Task: estimate the LDA result for Zn2Ag2Ca3P4 [#164].
Answer: density of electronic states g(E) within roughly 0.4 eV on either side of the Fermi level 0.111 states/eV per atom

Q: What does r2SCAN give for Zn2TiHf7Ge2C4 [#39] (far pair)?
A: The density of electronic states g(E) within roughly 0.4 eV on either side of the Fermi level is 0.403 states/eV per atom and the pair interaction energy (negative = attractive) is 0.056 eV.

Q: What does HSE12+SOC give for N at the Ge position (site 3 of 6) in Sn3Ge3Si [#8] (16.7% N)?
A: The density of electronic states g(E) within roughly 0.4 eV on either side of the Fermi level is 0.107 states/eV per atom.

Q: What does MS0 give for a neutral Si monovacancy (site 6 of 7) in TaSi7C8 [#8] (32-atom cell)?
A: The density of electronic states g(E) within roughly 0.4 eV on either side of the Fermi level is 0.155 states/eV per atom.

Q: What does r2SCAN+D3(BJ) give for the neutral Ta self-interstitial in Ta2Hf2SSe7 [#156] (36-atom cell)?
A: The density of electronic states g(E) within roughly 0.4 eV on either side of the Fermi level is 0.468 states/eV per atom.

Q: What does r2SCAN give for a neutral Ca monovacancy (13-fold site) in Sn2Pd3Ca2 [#160] (28-atom cell) (remark: doubtful: the cell, or its vacuum, may be too small for this result)?
A: The density of electronic states g(E) within roughly 0.4 eV on either side of the Fermi level is 0.516 states/eV per atom.

Task: estimate the PBEsol result for Rh at the Ir position in InIrY4 [#216] (1 in 4).
Answer: density of electronic states g(E) within roughly 0.4 eV on either side of the Fermi level 0.834 states/eV per atom

Task: estimate the r2SCAN result for the neutral H interstitial in NiPt6W [#123] (32-atom cell).
Answer: density of electronic states g(E) within roughly 0.4 eV on either side of the Fermi level 0.742 states/eV per atom, electron spin polarization in an energy window around EF -27.94 %, cell spin magnetic moment 5.297 μ_B and largest on-site spin moment 0.995 μ_B

Task: estimate the r2SCAN+SOC result for a neutral Rh-on-As antisite (5-fold site) in Ca2TiRh4As3 [P-4m2] (30-atom cell).
Answer: density of electronic states g(E) within roughly 0.4 eV on either side of the Fermi level 0.552 states/eV per atom

Task: estimate the OFR2 result for N at the O position (site 1 of 2) in paramelaconite (Cu4O3) (8.33% N).
Answer: density of electronic states g(E) within roughly 0.4 eV on either side of the Fermi level 0.337 states/eV per atom, electron spin polarization in an energy window around EF -5.70 %, cell spin magnetic moment 2.863 μ_B and largest on-site spin moment 0.442 μ_B

Task: estimate the HSEsol result for Co substituting for Ni in MoPtNi4 [F-43m] (1 in 16).
Answer: density of electronic states g(E) within roughly 0.4 eV on either side of the Fermi level 0.535 states/eV per atom

Q: What does HLE17 give for Sb at the Bi position in Bi3Pt2Te [#147] (1 in 18)?
A: The density of electronic states g(E) within roughly 0.4 eV on either side of the Fermi level is 0.466 states/eV per atom.

Q: What does mBEEF give for Sb at the Si position (6-fold site) in MoTaSi [#189] (1 in 9)?
A: The density of electronic states g(E) within roughly 0.4 eV on either side of the Fermi level is 0.347 states/eV per atom.

Q: What does LDA give for Sn2Cd2PbTe5 [#8]?
A: The density of electronic states g(E) within roughly 0.4 eV on either side of the Fermi level is 0.215 states/eV per atom.

Q: What does PBEsol give for MgYLuNi9 [R3m]?
A: The density of electronic states g(E) within roughly 0.4 eV on either side of the Fermi level is 1.023 states/eV per atom, the electron spin polarization in an energy window around EF is -15.24 %, the modulus of rigidity (Hill average) is 70.55 GPa, the Young's modulus (Voigt–Reuss–Hill average) is 184.0 GPa, the single-crystal elastic constant C11 is 252.3 GPa and the single-crystal elastic constant C12 is 116.1 GPa.

Q: What does LDA give for CaLa4Te5 [I4/mmm]?
A: The density of electronic states g(E) within roughly 0.4 eV on either side of the Fermi level is 0.490 states/eV per atom.